Formula & Space group & Case & Method & Theoretical lowest direct band-gap energy E$_{dir}$ [eV] & expt. \\
\hline
ScNaS$_{2}$ & R$\bar{3}$m & uniaxial strain ε = +3% along [11$\bar{2}$0] & QSGW & 4.871 & - \\
SrPbZr3O8 & Cm & - & DD-r²SCANH & 5.933 & - \\
C$_{10}$H$_{15}$N$_{3}$O$_{8}$ & P1 & - & r²SCAN+D4 & 4.752 & - \\
ilmenite NbLiO$_{3}$ & - & uniaxial strain ε = +2.25% along [1$\bar{1}$00] & RS-DDH & 6.092 & unstrained NbLiO3 (R3c): smallest direct gap 4.0 eV (single crystal, 298 K, direct transition) \\
ScAgHfSe4 & Imma & - & LAK & 0.851 & - \\
CTe2 & Pbcn & at 1 GPa & HSE06+D3 & 1.175 & - \\
PdNiK$_{4}$S$_{4}$ & C2/m & - & evGW0@PBEsol & 2.105 & - \\
β-TeO$_{3}$ & - & -2.4% strain along [0001], no Poisson relaxation & revTPSS & 2.000 & - \\